According to PET-OMat-S (machine-learned potential), BeMg4SSe4 (R3m, rhombohedral) (remark: without LO-TO splitting) has a maximum zone-center phonon frequency (no LO-TO splitting) of 517 cm⁻¹.
According to r2SCAN, Cd5ZnS3Se3 (R3, rhombohedral) has a conduction-band effective mass of 0.13 m₀.
According to HSE03, Ta5Pd (Cmmm) has a calculated energy gap of 0.00 eV.
According to LDA+SOC, Cs6Te2SeS (P3, trigonal) (remark: doubtful: it includes the strain energy of another functional's geometry) has a heat of formation of -1.05 eV atom⁻¹.
According to HSE06, CuAgGa2O4 (P2/m) (remark: doubtful: it includes the strain energy of another functional's geometry) has a formation energy referenced to the R-3m phases of CuGaO2 and AgGaO2 of 13.80 meV/atom.
According to r2SCAN, Rb2AuCuSe2 (C2/m, monoclinic) has a mean bond length between the Rb site and its 9 nearest neighbours of 3.635 Å.
According to HSE06, pyrochlore Lu2Ti2O7 (-0.5% (001) biaxial strain) has a calculated energy gap of 4.32 eV.
According to r2SCAN, Al3SbTe2 (Immm, orthorhombic) has a minimum optical phonon frequency ω_min at the Γ point (imaginary modes negative) of 84.29 cm⁻¹.
According to r2SCAN+SOC, BaYPt2 (P4/mmm, tetragonal) (fixed CaYPt2 cell) has a N(E) within ~0.2 eV of E_F of 0.365 states/eV per atom and a mean Fermi velocity ⟨v_F⟩ of 6.599 10⁵ m/s.
According to PBEsol, In4AlP4As (Imm2, orthorhombic) (+3% (010) biaxial strain) (remark: without LO-TO splitting) has a maximum zone-center phonon frequency (no LO-TO splitting) of 372 cm⁻¹.
At the r2SCAN level, YTlSe2 (P63/mmc) (+2% biaxial strain in the (0001) plane) (remark: without LO-TO splitting) shows a maximum zone-center phonon frequency (no LO-TO splitting) of 219 cm⁻¹.
According to r2SCAN, Li5PS (P4/mmm) (remark: without LO-TO splitting) has a maximum zone-center phonon frequency (no LO-TO splitting) of 489 cm⁻¹.